DFT results

Q: What does r2SCAN give for the C14 Al2Hf (10-11) surface (P6_3/mmc, no. 194) (terminated by 2 Al, with Al beneath)?
A: The work function is 4.4 eV.